DFT results

1. amorphous SiO<sub>2</sub> surface with OH at an areal density of 4.1 nm⁻², O atom (in a molecule with no bond to the surface; bonded to C; one of 2 alike) of intact adsorbed RuCpEt(CO)2, coverage 0.69 per nm²: r2SCAN on r2SCAN+rVV10 geometries (remark: one small patch, and a learned potential made the glass; the surface is metastable, as it has a lower form) ground-state partial charge on O from Bader analysis -1.16 e, final-state Bader charge of O, including the core-hole charge -0.69 e, number of electrons gained by the adsorbate on core-hole formation from Bader analysis, which overestimates the charge transfer 0.05, range (max − min) of O 1s shifts over like atoms in the initial-state approximation 0.22 eV